Calculated properties

With rev-vdW-DF2, we obtain for adsorbed N(CH$_3$)$_2$ on the Si-terminated (111) surface of C54-phase TiSi$_2$ at a preadsorbed Si coverage of 17.6 atoms nm⁻² (cell cross-section 1.36 nm^2) (remark: this method missed its lab check on clean surfaces; the surface itself rearranges; the layer rearranges into a lower form than its reference; the layer has a lower arrangement that the search missed; the search may have missed a lower arrangement of the layer) a ΔE$_f$ (vs. CH$_4$(g), NH$_3$(g), H$_2$(g)) of 0.61 eV and a ΔΔE_ads vs. clean surface (positive = weaker binding) of -0.35 eV. With PBE0-D3(BJ)//ωB97X-D3(BJ), we obtain for gaseous Mg(NMe2) (name: (dimethylamido)magnesium) (remark: not checked against measurements; a ground state's spin is unsure) an adiabatic ionization energy of 6.78 eV. Calculations on an O atom (bonded to 2 Ga and 1 Zn at 1.83 to 2.06 Å) in underdense amorphous InGaZnO$_4$ of density 5.24 g/cm³ (no defects, quench #4) with r2SCAN with semicore states (remark: such values missed their lab check; a learned potential made the glass) yield a ¹⁷O C_Q of 4.43 MHz. Calculations on the reaction B2H6(g) → BH3* + BH3(g) (dissociative adsorption) at two bonded surface atoms (bare Si and bare Si) on otherwise H-saturated Si(110) (periodic surface cell, 1.25 nm²) with HSE06-D3(BJ)//r2SCAN+rVV10 with a CCSD(T) cluster correction (remark: not checked against measurements) yield an adsorption energy before reaction (negative if bound) of -0.28 eV and an overall reaction energy, from separated reactants to separated products of 0.18 eV.